According to HSE06+BSE, orthorhombic Li2ZrO3 (No. 65) has an EB of the lowest-lying direct exciton of 0.889 eV, an energy of the first bright exciton of 4.874 eV and an index of refraction at 589 nm (excitons included) of 2.013.
According to HSE06+BSE, tetragonal InPS4 (No. 82) ([001] axis strained uniaxially by +1.5%) has an EB of the lowest-lying direct exciton of 0.388 eV and an index of refraction at 589 nm (excitons included) of 2.578. As measured, unstrained InPS4 (I-4) has a refractive index of 2.3963 (at 546 nm, in the basal plane).
At the HSE06+BSE level, ZnTiO3 (P-1) (+2% biaxial strain in the (001) plane, other dimensions held) shows an EB of the lowest-lying direct exciton of 1.256 eV, an energy of the first bright exciton of 4.077 eV and an index of refraction at 589 nm (excitons included) of 2.054.
According to G0W0+BSE, NaLiTeO4 (I-4) (+2.4% uniaxial strain along [110], other dimensions held) has an EB of the lowest-lying direct exciton of 2.710 eV, an energy of the first bright exciton of 5.338 eV and an index of refraction at 589 nm (excitons included) of 1.576.
At the HSE06+BSE level, Mg4SiGeO8 (P3m1) shows an EB of the lowest-lying direct exciton of 0.801 eV and an index of refraction at 589 nm (excitons included) of 1.767.
At the HSE06+BSE level, α-NaBH4 (No. 216) shows an EB of the lowest-lying direct exciton of 1.363 eV, an energy of the first bright exciton of 6.645 eV and an index of refraction at 589 nm (excitons included) of 1.775. Measurements on NaBH4 (Fm-3m) find a refractive index of 1.542 (at 589 nm, 298 K).
At the HSE06+BSE level, rhombohedral MnMgC2O6 (No. 148) shows an EB of the lowest-lying direct exciton of 1.551 eV, an energy of the first bright exciton of 4.896 eV and an index of refraction at 589 nm (excitons included) of 1.710.
According to HSE06+BSE, trigonal BeSe (No. 164) has an EB of the lowest-lying direct exciton of 0.416 eV and an index of refraction at 589 nm (excitons included) of 2.546.
According to HSE06+BSE, CaC2-type BaO2 ([110] axis strained uniaxially by +1.5%) has an EB of the lowest-lying direct exciton of 0.722 eV and an index of refraction at 589 nm (excitons included) of 1.921. In experiments on unstrained BaO2 (I4/mmm), the refractive index is 1.85 (at 589 nm, greatest principal value).
At the HSE06+BSE level, CdCN2 (R-3m) (+1.6% biaxial strain in the (11-20) plane) shows an EB of the lowest-lying direct exciton of 0.419 eV and an index of refraction at 589 nm (excitons included) of 2.150.
At the HSE06+BSE level, tetragonal Rb2TlPO4 (No. 121) shows an EB of the lowest-lying direct exciton of 1.203 eV, an energy of the first bright exciton of 3.253 eV and an index of refraction at 589 nm (excitons included) of 1.947.
At the HSE06+BSE level, tetragonal BaMoO4 (No. 141) shows an EB of the lowest-lying direct exciton of 2.078 eV, an energy of the first bright exciton of 3.616 eV and an index of refraction at 589 nm (excitons included) of 1.857.